Task: estimate the HSE06 + spin-orbit coupling result for the AlxGa1−xP (x = 0.6875)/GaAs1−xPx (x = 0.75) heterojunction grown on Al0.9375Ga0.0625P(001).
Answer: electron barrier from the first layer into the second 0.422 eV, hole barrier from the first layer into the second -0.602 eV, computed first layer's gap 2.223 eV and computed second layer's gap 2.044 eV

Task: estimate the r2SCAN+rVV10 with HSE06 band edges result for R-3 BaSnF6(10-10) on top of F-43m BN(100).
Answer: valence offset (film less substrate) -5.02 eV and conduction offset (film less substrate) -3.06 eV

Q: What does r2SCAN with HSE06 band edges give for TiSi3 on amorphous HfO2 (remark: a learned potential made the glass; doubtful)?
A: The hole barrier is 4.048 eV.

Q: What does r2SCAN+rVV10 give for a Fd-3m PrPt2(110)/Pbam Ru5Si3(010) stack?
A: The work of separation is 3.94 J/m², the shortest distance across is 2.44 Å and the contact potential is -1.30 eV.

Q: What does r2SCAN+rVV10 with HSE06 band edges give for Pnma Sn2S3(101) on Pm-3m SrTiO3(110)?
A: The valence offset (film less substrate) is 1.69 eV and the conduction offset (film less substrate) is -0.43 eV.

Q: What does r2SCAN+rVV10 give for a Pnma SrH2(100)/C2/m As2Te3(001) stack?
A: The work of separation is 0.71 J/m², the shortest distance across is 1.61 Å and the interface dipole is -0.91 eV.

Task: estimate the r2SCAN+rVV10 with HSE06 band edges result for F-43m CdSe(110) on top of Fm-3m K2O(110).
Answer: valence offset (film less substrate) 0.29 eV and conduction offset (film less substrate) -1.54 eV

Task: estimate the r2SCAN with hybrid band edges result for a-Ta2O5 deposited on InSb (remark: a learned potential made the glass; this method failed its lab check).
Answer: electron barrier 2.352 eV and hole barrier 3.311 eV

Task: estimate the r2SCAN+rVV10 with HSE06 band edges result for a film of Pnma SrRuO3(010) on I-4 Hg2GeSe4(001) (remark: this method failed a lab check: a barrier's change between two metals on one substrate).
Answer: electron barrier -0.05 eV and hole barrier 1.17 eV

Task: estimate the r2SCAN+rVV10 result for a P4/mmm FeNi(001)/P-1 HfZrO4(001) [baddeleyite (001)] stack.
Answer: shortest distance across 1.98 Å and interface dipole 0.41 eV

Task: estimate the r2SCAN+rVV10 with HSE06 band edges result for R-3m Ba3Nb2O8(0001) on top of Fd-3m ZnGa2O4(111).
Answer: valence offset (film less substrate) -1.27 eV and conduction offset (film less substrate) 0.50 eV

Q: What does r2SCAN with HSE06 band edges give for a NbPt2 contact on α-Ga2O3(0001) (remark: this method failed its lab check)?
A: The electron barrier is 0.98 eV and the hole barrier is 3.64 eV.

Task: estimate the r2SCAN with HSE06 band edges result for the Ir3Sc/a-HfSiO4 interface (remark: a learned potential made the glass; doubtful).
Answer: hole barrier 4.453 eV

Task: estimate the r2SCAN+rVV10 result for Ir(111) on Mo2C(111) (ζ-Fe2N structure) (remark: this method failed its lab check).
Answer: work of separation 4.23 J/m², work of adhesion (at most twice the metal's surface energy) 4.23 J/m² and contact angle 63 degrees

Task: estimate the a dielectric-dependent hybrid + spin-orbit coupling result for the KNbO3/PbTiO3 heterojunction grown on PbTiO3(001).
Answer: hole barrier from the first layer into the second -1.025 eV, computed first layer's gap 2.958 eV and computed second layer's gap 2.467 eV

Task: estimate the r2SCAN+rVV10 result for a Fddd TiSi2(010)/P-3m1 Ba5Ta4O15(0001) stack.
Answer: shortest distance across 1.75 Å and interface dipole 2.97 eV

Q: What does DFT-r2SCAN give for a HfNi2Ga contact on GaN(0001)?
A: The interface energy is 0.74 J/m².

Q: What does a dielectric-dependent hybrid + spin-orbit coupling give for the AgTaxSb1−xO3 (x = 0.75)/KTaO3 heterojunction grown on YInO3(001)?
A: The hole barrier from the first layer into the second is 0.616 eV, the computed first layer's gap is 3.237 eV and the computed second layer's gap is 3.726 eV.

Q: What does DFT-r2SCAN give for a Ti2In5 contact on InGaAs2(001)?
A: The interface energy is 0.62 J/m².

Task: estimate the a dielectric-dependent hybrid + spin-orbit coupling result for the LaAlO3/BiAlO3 heterojunction grown on LSAT(001).
Answer: hole barrier from the first layer into the second -0.526 eV, computed first layer's gap 5.449 eV and computed second layer's gap 2.878 eV

Task: estimate the r2SCAN+rVV10 result for a Fd-3m Si(110)/Fd-3m Ge(110) stack, fit 3.
Answer: work of separation 3.00 J/m², shortest distance across 2.41 Å and interface dipole 0.10 eV

Q: What does r2SCAN with HSE06 band edges give for HfW2 on Ge(110) (remark: this method failed its lab check)?
A: The electron barrier is 0.47 eV and the hole barrier is 0.18 eV.

Q: What does HSE06 + spin-orbit coupling give for the CdSe1−xTex (x = 0.875)/CdSe1−xTex (x = 0.625) heterojunction grown on CdTe(001)?
A: The electron barrier from the first layer into the second is -0.166 eV, the hole barrier from the first layer into the second is 0.085 eV, the computed first layer's gap is 1.141 eV and the computed second layer's gap is 1.061 eV.

Task: estimate the r2SCAN+rVV10 with HSE06 band edges result for P-1 HfZrO4(001) [baddeleyite (001)] on Pnma TlAgTe(100).
Answer: valence offset (film less substrate) -3.09 eV and conduction offset (film less substrate) 1.40 eV

Q: What does r2SCAN+rVV10 with HSE06 band edges give for P-3m1 Rb2PtC2(10-10) on top of I-42d CdGeAs2(100)?
A: The valence offset (film less substrate) is -0.04 eV and the conduction offset (film less substrate) is 0.99 eV.

Task: estimate the r2SCAN+rVV10 result for RuAl(110)/NbB(010) (CrB type).
Answer: work of separation 4.55 J/m², work of adhesion (at most twice the metal's surface energy) 4.55 J/m², contact angle 47 degrees and spacing 2.24 Å

Task: estimate the r2SCAN+rVV10 result for a Pm-3m ZrRu(110)/F-43m BP(110) stack (remark: this method failed a lab check: work of separation).
Answer: work of separation 3.74 J/m²

Task: estimate the r2SCAN+rVV10 with HSE06 band edges result for P63mc GaN(11-20) on top of P-43m Cu3TaSe4(110).
Answer: valence offset (film less substrate) -0.88 eV and conduction offset (film less substrate) -0.07 eV

Task: estimate the r2SCAN with HSE06 band edges result for the CrHf/a-SiO2 interface (remark: a learned potential made the glass; doubtful).
Answer: hole barrier 5.58 eV

Task: estimate the r2SCAN+rVV10 result for Rh(001)/TiO2(110) (brookite structure).
Answer: spacing 1.70 Å

Q: What does r2SCAN+rVV10 give for Pd(001) on GeO2(101) (rutile structure) (remark: this method failed a lab check: a work of adhesion's change between two substrates)?
A: The work of separation is 1.63 J/m², the work of adhesion (at most twice the metal's surface energy) is 1.63 J/m² and the contact angle is 103 degrees.

Q: What does r2SCAN with hybrid band edges give for a-Ta2O5 deposited on monolayer WSe2 (remark: a learned potential made the glass; this method failed its lab check)?
A: The electron barrier is 0.277 eV and the hole barrier is 3.639 eV.